DFT results

Crystal; Symmetry; System; Method; Remark; Result
wurtzite-type ZnO containing In at 12.5% of cation sites and charge-balancing cation vacancies at 6.25% of cation sites; -; relaxed lattice parameters and positions (zero stress), one Zn₃₉In₆O₄₈ SQS, no configurational averaging; r2SCAN+rVV10; -; "mean Z*⊥(Zn), perpendicular to c 2.10 e; mean Z*zz of Zn (z ∥ c) 2.13 e; mean Z*⊥(In), perpendicular to c 2.88 e; mean Z*zz of In (z ∥ c) 3.21 e; mean Z*⊥(O), perpendicular to c -2.07 e; mean Z*zz of O (z ∥ c) -2.13 e"
fluorite-type cobalt disilicide; Fm3̄m; platinum incorporated on the cobalt sublattice adjacent to a cobalt vacancy, lowest-energy state along the hop path; DFT (PBEsol); "a rival form or path lies close; not checked against measurements"; "lowest eigenvalue of the elastic dipole tensor (positive for lattice expansion) 4.5 eV; intermediate eigenvalue of the elastic dipole tensor (positive for lattice expansion) 5.2 eV; P1 (elastic dipole principal values ordered P1 ≥ P2 ≥ P3, positive for dilatation of the crystal) 5.4 eV"
reaction CO* → C* + O* on Si-terminated MnP-type RhSi(011) (axes b < a < c); -; -; harmonic transition-state theory on RPBE//rev-vdW-DF2; a much lower path may exist; "log10 of the forward rate constant in s⁻¹ at 200 °C -13.7; log10 of the forward rate constant in s⁻¹ at 300 °C -9.2; log10 of the forward rate constant in s⁻¹ at 400 °C -6.0; lg(k_rev/s⁻¹) at 300 °C, site-normalised, unit coverages 5.5; reactive sticking coefficient at 300 °C (log10) -18.7"
polar o-HfO₂ with 6.25% of the cations replaced by La and 1.56% of the O sites left vacant as compensation; -; relaxed lattice parameters and positions (zero stress), one Hf₃₀La₂O₆₃ SQS, no configurational averaging; r2SCAN+rVV10; -; "one third of the trace of the static dielectric tensor at fixed strain 22.0; εa at fixed strain (static, long axis) 19.7; ε22^S (static) 23.1; εcc(0) at fixed strain, c being the polar axis 23.1"
oxidative reaction of CH3C(O)OOH with the Ge–Ge linkage of GeH(GeH₃)(OH)–GeH₃ (a molecular model of germanium) in aqueous medium; -; 3 additional explicit water molecules, 1 M etchant, stepwise oxidation; r2SCAN-D4/SMD//B3LYP-D4; "this method missed its lab check; in ωB97M-V/SMD it lies below a neighboring minimum, so is no barrier from that side"; free energy of the second transition state (2 hydrogen transfers) with respect to the isolated reactants at 25 °C 63.8 kJ/mol
AlN(101̄0) terminated by Al–NH₂ and N–H groups (one per surface Al and N, respectively); -; "reaction N-AlMeCl* + NH2 → N-AlCl(CH2)* + NH3 (hydrogen abstraction by a radical; following N-H* + AlMe2Cl → N-AlMeCl* + CH4; the grafted Al is bonded to one N and one NH2 of the surface), simulation cell of area 0.93 nm²"; r2SCAN+rVV10; -; "change in zero-point energy from the adsorbed initial state to the transition state -0.05 eV; zero-point energy correction to the transition-state energy relative to the separated reactants -0.01 eV; vibrational zero-point energy of the separated products relative to the separated reactants 0.06 eV"
reactant complex (RC) for Si(CH₃)₃(OCH₃) + Si(NH₂)(OSiH₃)₃ → Si(CH₃)₃(NH₂) + Si(OCH₃)(OSiH₃)₃ in the gas phase; -; "singlet; second reactant: a molecular model of an amino group on oxide; surface modeled: silicon oxynitride"; r2SCAN-D4//ωB97X-D3(BJ); not checked against measurements; enthalpy relative to the separated reactants at 298 K -29.2 kJ/mol
amorphous In-Ga-Zn oxide (In:Ga:Zn = 2:1:3); -; "O atom (bonded to 1 In and 3 Zn; 3.92 Å from the defect) at an O vacancy holding one H (charge -1; as H on metal; the missing O was bonded to 2 In and 2 Zn; nearest metals Zn at 1.9 Å, In at 1.9 Å, Zn at 2.3 Å, In at 2.6 Å and Zn at 3.7 Å)"; HSE06 on r2SCAN geometries; "such values missed their lab check; a learned potential made the glass; it may ionize in a larger cell; metals trap two of the electrons, and in HSE06 such forms are almost never as stable as charge +1"; C_Q (e²qQ/h) of ¹⁷O -1.80 MHz